1. zinc gallium aluminum sulfide ZnGaAlS4 [I-4]: a calculation of effective masses (r2SCAN on HSE06's structure, without spin-orbit coupling) electron density-of-states effective mass 0.28 mₑ, m*_DOS,h 2.73 mₑ, avg. m_h* 1.28 mₑ, closest approach in energy of the next band to the lowest conduction band in the vicinity of the CBM 0.21 eV, lightest principal electron mass 0.28 mₑ, m*_e along the heaviest axis 0.32 mₑ
2. InAlSb2 [R3m]: r2SCAN meta-GGA net spin moment 0.00 μ_B/atom
3. zirconium molybdenum germanide ZrMoGe [Pnma]: r2SCAN meta-GGA formation energy per atom -0.65 eV/atom
4. indium aluminum sulfide InAlS3 [P61]: r2SCAN+rVV10 V/N 23.2 Å³/atom
5. nickel manganese iron sulfide NiMnFeS4 [Imma], (001)-oriented surface: r2SCAN meta-GGA work function Φ 6.15 eV
6. silver zinc indium telluride AgZn2InTe4 [I-42m]: ensemble Monte Carlo (on r2SCAN's valleys corrected by HSE06) percentage fall in electron velocity from its maximum on doubling the field 30 %, electron peak velocity v_peak 1.37 10⁷ cm/s, electric field to reach 90% of the maximum electron drift velocity 7.3 kV/cm, MC-simulated electron mobility μ_n along the applied field 1900 cm2/V·s, electron peak-velocity field 9.8 kV/cm, average electron energy at 100 kV/cm 0.686 eV
7. kieserite-type CoSeO4·H2O: HSE06 hybrid DFT calculated minimum vertical gap between the valence and conduction bands 4.31 eV
8. magnesium hafnium boride MgHfB4 [Immm]: phonons alone in r2SCAN, at 300 K electron MFP at 300 K from r²SCAN 14.2 nm
9. Ca2LaCuF8 [I4/mmm]: r2SCAN meta-GGA net spin moment 0.00 μ_B/atom
10. intermetallic ScHfRuRh [F-43m], spin-orbit: if heavy: the bands' velocities (r2SCAN, with PBEsol's spin-orbit correction) Drude plasma frequency from r2SCAN, SOC-corrected where applicable 3.61 eV
11. MoRhSi [Pnma]: r2SCAN meta-GGA bulk modulus B_0 249 GPa
12. BaGaBi2 [Cmcm]: r2SCAN meta-GGA net spin moment 0.00 μ_B/atom
13. intermetallic MnCo2In2 [Immm]: r2SCAN meta-GGA ρ_calc 8.41 g cm⁻³, E_compound − E_competing phases 173 meV per atom, cohesive energy (E_coh) 3.41 eV/atom, N(E_F) 0.51 per eV per atom
14. Hf2TiCo2Si3 [Cmcm]: r2SCAN meta-GGA ρ_calc 8.65 g cm⁻³, E_compound − E_competing phases 23 meV per atom, cohesive energy (E_coh) 5.90 eV/atom, N(E_F) 0.57 per eV per atom
15. Mn3AlC [Pm-3m]: GGA-PBEsol ρ_calc 6.38 g cm⁻³, E_compound − E_competing phases -8 meV per atom, N(E_F) 0.67 per eV per atom
16. Li4Ca3P4 [Immm]: r2SCAN meta-GGA calculated energy gap 0.19 eV
17. intermetallic CaAg10Zn2 [Fmmm]: r2SCAN meta-GGA modulus of rigidity 25 GPa, Young's modulus 68 GPa
18. YSb3Se6 [P21/m]: r2SCAN+rVV10 ρ_calc 5.56 g cm⁻³, E_compound − E_competing phases 12 meV per atom, cohesive energy (E_coh) 3.65 eV/atom
19. intermetallic HfNbSn [I4/mmm]: r2SCAN+rVV10, from the optical spectrum plasma frequency of the conduction electrons 3.82 eV
20. majindeite (Mg2Mo3O8), (10-12)-oriented surface: r2SCAN+U (remark: may be polar) surface formation energy 1.51 J/m²
21. NbSb6O12 [R-3]: r2SCAN meta-GGA bulk modulus B_0 30 GPa
22. (100)-oriented intermetallic CuAgZn2 surface [Fm-3m]: r2SCAN meta-GGA work function Φ 4.30 eV
23. barium tungsten oxide BaW2O6 [Cmcm], gap: HSE06, wavelength: 365, period: 100, width: 30, height: 150: r2SCAN, with independent particles thin-film refractive index (n) at λ = 365 nm 1.73, k_film(365 nm) 0.03
24. carlfriesite (CaTe3O8): HSE06, with r2SCAN's spin-orbit correction calculated photodiode E_g 3.66 eV
25. calcium yttrium aluminum oxide CaYAlO4 [I4mm]: DD-RSH-CAM with spin-orbit coupling calculated DD-RSH-CAM minimum direct gap minus fundamental gap 0.59 eV
26. strontium platinum arsenide Sr2PtAs2 [C2/m], (20-1)-oriented surface: r2SCAN meta-GGA surface formation energy 0.57 J/m²
27. magnesium boride MgB4 [Pnma]: DFT-LDA calculated energy gap 0.35 eV
28. ZrAl3-type MgPd3: r2SCAN meta-GGA twice the first moment of the Eliashberg function α²F(ω) in r2SCAN 75 meV², Allen-Dynes logarithmic average frequency ω_ln calculated with the r2SCAN functional 11.6 meV, thermodynamic critical magnetic field at 0 K 0 mT
29. orthorhombic As2O5: HSE06 hybrid DFT calculated minimum vertical gap between the valence and conduction bands 3.94 eV
30. orthorhombic CaMoO3: r2SCAN+U formation energy per atom -2.63 eV/atom [lab value: formation enthalpy = -296 kcal/mol (298 K)]
31. intermetallic Ta5W4 [I4/mmm]: r2SCAN meta-GGA modulus of rigidity 65 GPa, Young's modulus 180 GPa
32. TlSn2Se3 [P-3m1]: r2SCAN+rVV10 hyperbolic bandwidth 0.00 eV, CIE 1976 a,b chroma 2, CIELAB L* 76, a* value -1, b* value -2, smallest principal plasma frequency ħω_p 3.63 eV